r2SCAN+rVV10 run on LiCd2GaTe4 (space group I-4), (110) surface finished: surface formation energy = 0.61 J/m2
the study of doping limits (r2SCAN, against HSE06's band edges) run on Ca₃NCl₃ (space group I4₁32) finished: p-type doping limit above the VBM = 1.59 eV, n-type dopability limit below the conduction-band minimum (CBM) = -0.29 eV